DFT results

Formula	Space group	Case	Functional	Remark	Result
intermetallic Ta8Nb5	#2	-	HSE06	-	density of states within about 0.4 eV of the Fermi energy 1.072 states/eV per atom
Ti3Mo13	Amm2	-	MS1	-	density of states within about 0.4 eV of the Fermi energy 0.618 states/eV per atom
MgCu2SbS4	#121	-	OFR2	-	density of states within about 0.4 eV of the Fermi energy 0.329 states/eV per atom
tantalum selenide (TaSe2)	#187	gallium incorporated on the tantalum sublattice (site 3 of 3), substituted fraction x = 1/12	r2SCAN	-	density of states within about 0.4 eV of the Fermi energy 0.561 states/eV per atom
A15 Ta3Sn	-	-	vdW-DF-cx	-	density of states within about 0.4 eV of the Fermi energy 1.036 states/eV per atom
MnSnSb2O8	Cmmm	neutral O interstitial, 24-atom cell	HSE06	not the ground state	density of states within about 0.4 eV of the Fermi energy 0.047 states/eV per atom; spin polarization ratio near the Fermi energy 97.98 %; total spin magnetic moment of the cell 10 Bohr magnetons; largest local magnetic moment (spin contribution) 4.323 Bohr magnetons
ordered InP0.5Sb0.5	#156	-	PBEsol	-	density of states within about 0.4 eV of the Fermi energy 0.076 states/eV per atom
Mo6SbAs	Pm-3	-	rSCAN	-	density of states within about 0.4 eV of the Fermi energy 0.658 states/eV per atom